With HSE06 hybrid DFT, we obtain for the complex formed by chlorine substituting for oxygen and an oxygen vacancy in monoclinic ZrO₂ (charge +2, spin 1/2, on the O site with 3 Zr at a mean 2.09 Å and the O site with 3 Zr at a mean 2.09 Å, about C1 symmetry, nucleus: Zr with 5 O at 2.02 to 2.14 Å and 1 Cl at 2.43 Å, 3.61 Å from the atom with the most spin) (remark: hardly checked against measurements for such a metal; the orbital term is left out, and may be large; the isotropic part lacks core polarization) a Zr-91 spin-dipolar hyperfine constant A_dip (A∥ = A_iso + 2A_dip) of -6.59 MHz.

Calculations on the reaction Ni(PF₃)₄ (gas) + 1/2 (AlI₃)2 (gas) + 3/2 H₂ (gas) → NiAl (solid) + 4 PF₃ (gas) + 3 HI (gas) with r²SCAN+rVV10//rev-vdW-DF2 (remark: this method missed its lab check, putting depositions too far uphill) yield a free energy of reaction, ΔGr, at 300 °C and a partial pressure of 1 bar for each gas of 0.70 eV and a free energy of reaction, ΔGr, at 400 °C and a partial pressure of 1 bar for each gas of 0.08 eV.

Calculations on the aqueous cleavage of the Si-O bond of SiF-O at a corner of the prism Si6O9, on the edge between its two triangles, whose other corners bear H (a cluster model of SiO2) by HF with H3O⁺ (reactants plus 3 explicit H2O, preformed etchant complex conc. 1 M, associative mechanism) with B3LYP-D4/C-PCM (remark: this method missed its lab check) yield a rise in G at 25 °C evaluated between the same two points as the ωB97M-V barrier of 62.9 kJ mol⁻¹.

Calculations on solid Mo(C13H28N3)(NtBu)2Cl (C13H28N3 has SMILES CC(C)N=C([N-]C(C)C)N(C(C)C)C(C)C) (molecular crystal, space group P-1, 2 formula units per primitive cell, hypothetical packing copied from the W analogue) with r²SCAN-D4//rev-vdW-DF2 (remark: the same calculation in rev-vdW-DF2 missed its lab check on differences between like compounds) yield an electronic energy change on sublimation (no vibrational terms) of 120.6 kJ mol⁻¹, a subl. enthalpy (298 K, ΔE_static − 2RT approximation) of 115.6 kJ mol⁻¹ and a D4 contribution to ΔE_sub (static) of 84.3 kJ mol⁻¹.

Calculations on an In atom (bonded to 5 O and 1 H; to 6 O without the defect; 2.04 Å from the defect) at an O vacancy holding one H (charge +1; as H on metal; the missing O was bonded to 2 In and 2 Zn; nearest metals Zn at 2.0 Å, In at 2.2 Å, Zn at 2.3 Å, In at 2.4 Å and In at 2.8 Å) in amorphous In-Zn oxide (In:Zn = 1:5) with r2SCAN meta-GGA (remark: not checked against measurements; a learned potential made the glass; without the cell's charged background, about 0.2 eV higher per unit of positive charge; with the core hole its sign may differ) yield a ΔEB(In 1s, initial state) with respect to the pristine-film In average of 0.19 eV and an initial-state In 1s core-level shift (CLS) from the same atom's binding energy in the pristine structure of 0.37 eV.

With ωB97X-D3(BJ), we obtain for the gas-phase formation of AlH₂(CH₃) and SiH₃CH₃ from AlH(CH₃)₂ and SiH₄ via ligand exchange a length of the newly formed Al–H bond in the first product of 1.59 angstrom, a Mayer bond order between the newly bonded Al and H atoms in the first product of 0.95, a first product's Hirshfeld charge on aluminum of 0.52 e, a d(Si–C) of the new bond in the second product of 1.87 angstrom, a Mayer bond order (MBO) of the newly formed Si–C bond in the second product of 1.10 and a q(Si) (Hirshfeld, second product) of 0.31 e.

With r2SCAN meta-GGA, we obtain for a Ga atom (with a share of the trapped electrons; neighbours O at 1.87, 1.89 and 1.89 Å; nearest metal Ga at 2.40 Å; 3.89 Å from the defect) at interstitial H (charge -1; as a hydroxyl; nearest metals Ga at 2.6 Å, In at 2.6 Å, In at 2.6 Å, Ga at 3.1 Å and In at 3.2 Å) in a-In-Ga-O (cation ratio In:Ga = 1:1) (remark: such values missed their lab check; a learned potential made the glass; it may ionize in a larger cell; metals trap two of the electrons, and in HSE06 such forms are almost never as stable as charge +1; includes a lasting rearrangement of the glass) a ⁷¹Ga quadrupole coupling constant (C_Q) of -19.2 MHz and an electric-field-gradient (EFG) asymmetry η of 0.89.

With r²SCAN molecular dynamics, we obtain for one impact of a neutral 25 eV H atom on uncovered W(110) substrate (θ = 0° from the surface normal, impact parameter b = 0.87 Å (W, top layer) and 0.84 Å (W, depth 2.1 Å), T_slab = 0 K, depth = 0 at the topmost host atom, negative above) (remark: one trajectory, not a mean; leaves out the loss to the electrons, which may be larger) a potential energy change at 5.6 fs of -0.90 eV, a potential energy change at 6.5 fs of -0.75 eV, a potential energy change at 18.3 fs of 1.13 eV, a potential energy change at 31.6 fs of 2.40 eV, a potential energy change at 37.7 fs of 20.91 eV and a potential energy change at 43.8 fs of 2.93 eV.

With a mean-field microkinetic model on optB88-vdW//rev-vdW-DF2 (worse than guessing on published processes), we obtain for thermal atomic layer deposition of CoAl from CoH(PF₃)₄, followed by AlI₃ and then H₂, on the mixed Al/Co-terminated CoAl(110) surface (doses: 10 Pa for 2 s then 100 Pa for 10 s then 100 Pa for 10 s, with 5 s purges) (remark: this model missed its lab check; growth from the precursor alone may be false; no growth of CoAl, with solid CoP favoured; that may be false, as this functional puts deposition too far uphill; not yet steady) a net growth per cycle (GPC) of Al at 400 °C of 0.076 atoms/nm² and a net growth per cycle (GPC) of Co at 400 °C of 0.076 atoms/nm².

With r²SCAN+rVV10, we obtain for Pca2₁ Hf₀.₅Zr₀.₅O₂ with 6.25% Tm on cation sites, compensated by vacancies on 1.56% of O sites (unstressed, one Hf₁₅Zr₁₅Tm₂O₆₃ special quasi-random structure, single-domain, long axis labelled 1, positive 3 along the polarization relative to the fluorite parent phase) (remark: not checked against measurements) a d33 piezoelectric coefficient of -2.3 pm/V, a d31 piezoelectric coefficient of -1.6 pm/V, a d32 piezoelectric coefficient of -2.6 pm/V, a d15 piezoelectric coefficient of -2.1 pm/V, a d24 piezoelectric coefficient of 7.5 pm/V and an effective d33,f of a film clamped by its substrate, along c of -3.66 pm/V.

With harmonic transition-state theory on optB88-vdW//rev-vdW-DF2, we obtain for the reaction Al(CH3CH(CH2)CH3)F* → AlF* + CH3CH(CH2)CH3* on Al/Ru-terminated RuAl(110) (remark: the same calculation in rev-vdW-DF2 missed its lab check on barriers) a log10 k_fwd (s⁻¹) at 200 °C of 12.4, a log10 k_fwd (s⁻¹) at 300 °C of 12.5, a log10 k_fwd (s⁻¹) at 400 °C of 12.6 and a 300 °C reverse rate constant per site at unit coverages, log10(k/s⁻¹) of 9.5.

With r²SCAN+rVV10, we obtain for the band of the torsion of OH bonded to Si (2 modes per cell) at the reacting site before the step Zr-O-H* + HfCl4 → Zr-O-HfCl3* + HCl (earlier: ZrCl4 binds at O-H and loses Cl as HCl, then H2O replaces the grafted group's Cl with OH, releasing HCl (three times)) on hydroxylated (101) face of α-cristobalite SiO₂ with 4.9 OH nm⁻² present as single silanols (supercell cross-section 1.6 nm²) (remark: not checked against measurements) a surface-normal component of the infrared intensity per cell of 16 km/mol.

Calculations on the reaction Sn(tfac)4* → Sn vacancy + Sn(tfac)4(g) (tfac = trifluoroacetylacetonate) at a top Sn atom (originally bonded to 6 F) on SnF₄(001) (1.65 nm^2 surface supercell) with rev-vdW-DF2//r²SCAN+rVV10 (remark: not checked against measurements; a state is an ion pair, not a neutral adsorbed molecule; a state may be metastable) yield an energy change on desorption of the etch product of 2.91 eV.

Calculations on the protonolysis reaction Hf(NH₂)₃Cl(g) + NH₃(g) → Hf(NH₂)₄(g) + HCl(g) with ωB97M-V//ωB97X-D3(BJ) (remark: this method missed its lab check on transition metals' reaction enthalpies) yield a heat of reaction ΔH at 298 K of 108.4 kJ mol⁻¹, a ΔG of reaction at 100 °C and 1 bar of 106.7 kJ mol⁻¹, a ΔG of reaction at 200 °C and 1 bar of 106.0 kJ mol⁻¹, a ΔG of reaction at 300 °C and 1 bar of 104.9 kJ mol⁻¹ and a ΔG of reaction at 400 °C and 1 bar of 103.7 kJ mol⁻¹.

Calculations on a Ga atom (with a share of the trapped electrons; neighbours O at 1.86, 1.90 and 1.91 Å; nearest metal Ga at 2.61 Å; 3.68 Å from the defect) at interstitial H (charge -1; as a hydroxyl; nearest metals Ga at 2.4 Å, Ga at 2.6 Å, Zn at 2.7 Å, Ga at 3.0 Å and Ga at 3.2 Å) in amorphous Ga-Zn oxide (Ga:Zn = 5:1) with LAK ΔSCF on r²SCAN geometries (remark: not checked against measurements; a learned potential made the glass; metals trap two of the electrons; includes a lasting rearrangement of the glass; without the cell's charged background, about 0.2 eV higher per unit of positive charge) yield a ΔBE(Ga 2p) relative to the Ga mean in the defect-free film of -0.47 eV.

With HSEsol, we obtain for Y on Zr's site next to Y on Zr's site in ZrSiO4 (I41/amd) (in its lowest form at each charge) (remark: the pair may not be bound; not checked against measurements) a relaxation volume in charge state -2 with the Fermi level at the valence band maximum of 17.0 Å3, a relaxation volume for q = -2, EF at the CBM of 8.9 Å3, a biaxial strain coefficient of the formation energy ((001) plane, tensile strain positive) in charge state -2, Fermi energy at the valence-band maximum of -319 meV/% and a strain sensitivity of the charged-state formation energy at the VBM, q = -2, uniaxial tensile stress along [100], signed per unit tensile strain of -151 meV/%.

Calculations on the CoSi₂ thermal ALD recipe (dose 1: Co(Me-amd)2, dose 2: Si₃H₈, substrate: Co/Si-terminated CoSi₂(110)) (doses: 10 Pa for 2 s then 100 Pa for 10 s, with 5 s purges, Me-amd: N,N'-dimethylacetamidinate) with a mean-field microkinetic model on optB88-vdW//rev-vdW-DF2 (worse than guessing on published processes) (remark: this model missed its lab check; the model has no sink for the precursor's carbon, so any that stays limits growth; no growth of CoSi2, with solid C favoured; that may be false, as this functional puts deposition too far uphill) yield a net growth per cycle (GPC) of Co at 100 °C of 0.0062 atoms/nm², a net growth per cycle (GPC) of Si at 100 °C of 0.012 atoms/nm², a net growth per cycle (GPC) of Co at 200 °C of 0.00 atoms/nm², a net growth per cycle (GPC) of Si at 200 °C of 0.00 atoms/nm², a net growth per cycle (GPC) of Co at 300 °C of 0.017 atoms/nm² and a net growth per cycle (GPC) of Si at 300 °C of 0.035 atoms/nm².

Calculations on the metal atom (of those within 4 Å) whose 1s level changes most at interstitial H (charge +1) in amorphous In-Ga-Zn oxide (In:Ga:Zn = 5:1:6) with r²SCAN ΔSCF (remark: not checked against measurements; a learned potential made the glass; without the cell's charged background, about 0.2 eV higher per unit of positive charge; some sites include a lasting rearrangement of the glass) yield an In 3d ⟨ΔEb⟩ over 13 In sites (zero at the mean In binding energy of the film without defects) of 0.37 eV, an In 3d binding energy minus its mean value in the defect-free film (minimum over 13 In sites) of -0.06 eV and a XPS binding-energy shift of In 3d from the indium average in the defect-free film (highest value among 13 sites where the probed atom is In) of 0.94 eV.

Calculations on the reaction Me-amd* → CH3CNCH3* + CH3N* on Sc/Si-terminated ScSi(010) (axes c < a < b) (Me-amd: N,N'-dimethylacetamidinate) with RPBE//rev-vdW-DF2 (remark: not checked against measurements) yield a reaction energy relative to isolated adsorbed species, without coadsorbate interactions of 0.98 eV.

Calculations on Al(N(CH3)2)3I adsorbed on Al/Cu-terminated θ-CuAl2(101) with r²SCAN+rVV10//rev-vdW-DF2 (remark: the same calculation in rev-vdW-DF2 missed its lab check) yield an energy of formation from Al(s), CH₄(g), NH₃(g), HI(g) and H₂(g) of 1.59 eV.

Calculations on Ti→Ir substitution (Ti in place of Ir) at the Σ3 (112)[11̄0] symmetric tilt GB in CsCl-structure IrAl (solute coverage of one atom per 0.88 nm²) with DFT (PBEsol) (remark: not checked against measurements) yield a minimum segregation energy over all sites, relative to a substitutional site in bulk IrAl (negative if bound) of -0.52 eV.

Calculations on a substrate-free Hf₀.₅Zr₀.₅O₂ film 6 cation layers thick, cut parallel to the (001) plane of the antipolar Pbca crystal (indexed on a 10.0 × 5.2 × 5.1 Å cell, Hf and Zr in alternate planes, bare, doped with 1 Si for Hf per 53 Å² cell, dopants in the second cation layer) with PBEsol on r²SCAN+rVV10 geometries (remark: not checked against measurements) yield a silicon doping energy ΔE for film + SiO2 (α-cristobalite) → doped film + HfO₂ (monoclinic) of 0.608 eV per Si and a Δ(E_vac,near − E_vac,far) on doping (faces near to and far from the dopants) of 0.91 eV.

Calculations on an N atom (in H3N2; bonded to 2 H and N, and to Al of the surface) of the adsorbed product of the step N2H4 → NHNH2* + H* (N2H4 dissociates at a bond to H) on adsorbate-free Al (111) facet (adsorbate coverage of 0.91 per nm²) with RPBE ΔSCF on r²SCAN+rVV10 geometries (remark: its lab check passed, but had no case like this; the product may have lower forms) yield a N 1s BE (vs. EF, one-point calibration to experiment) of 400.97 eV.

With rev-vdW-DF2, we obtain for the reaction HfF4* + Si* → HfF3* + SiF* on Si-terminated HfSi(210) (axes b < c < a) (remark: this method missed its lab check; the saddle is only one stage's, and another may be higher; the barrier may be too low, as DFT didn't follow the whole path; DFT didn't follow the whole path) a barrier height from the separately adsorbed reactants of 1.21 eV.